r²SCAN run on fluorine at the [1-10] tilt Σ11 (113) symmetric coincidence-site-lattice grain boundary in FCC Ir, area per solute atom of 0.86 nm² (remark: only its sign was checked against measurements) finished: Rice-Wang change in the work of separation per solute atom (negative if embrittling) (solute at its most stable site on either fracture surface) = -3.71 eV, change in the work of separation per area (solute at its most stable site on either fracture surface) = -0.69 J/m²
GGA-PBEsol run on Mg at the Mo(110)/Ru(0001) coincidence interface, 1 solute per 1.05 nm², 15:16 surface unit cell match, twist angle 24.7°, Ru strain 3% and 0.9% (remark: the same calculation in r2SCAN missed its lab check; an idealized interface, with no sites tried inside the Ru) finished: Rice-Wang change in the work of separation per solute atom (negative if embrittling) (solute on the Mo fracture surface) = -0.99 eV